DFT results

compound; system; functional; remark; result
otherwise H-terminated Si(110); reaction PH2C(CH3)3(g) → PHC(CH3)3* + H* (dissociative adsorption) at two bonded surface atoms (bare Si and bare Si), 1.25 nm² cell; HSE06-D3(BJ)//r2SCAN+rVV10 with a CCSD(T) cluster correction; not checked against measurements; "E_ads before reaction (negative = bound) -1.55 eV; E_rxn (product vs. separated reactants) -2.19 eV"
OH-terminated α-cristobalite SiO2(101) (4.9 single silanols/nm²); "etch step (*NH)3SiF + CH3F(g) → (*NH)2SiF2 + *NH(CH3) (CH3F breaking the Si-N back bond; NH in place of three of the site's O neighbours), 1.63 nm² cell"; r2SCAN+rVV10; not checked against measurements; "E_ads before reaction (negative = bound) -0.39 eV; product energy with respect to the separated reactants -0.62 eV"